First-principles data

At the DFT-PBE level, In$_{2}$AlPAs$_{2}$ in Cm, no. 8 shows a minimum atomic pair distance r$_{min}$ of 2.378 Å.

At the DFT-r2SCAN level, Pt$_{3}$NiSi$_{4}$ in P2$_{1}$/m, no. 11 shows a minimum atomic pair distance r$_{min}$ of 2.285 Å.

According to DFT-PBEsol, In$_{2}$GaAl$_{2}$As$_{5}$ in Cm, no. 8 has a minimum atomic pair distance r$_{min}$ of 2.448 Å.

At the DFT-PBE level, Mg5CdO6 in C2/m shows a minimum atomic pair distance r$_{min}$ of 2.068 Å.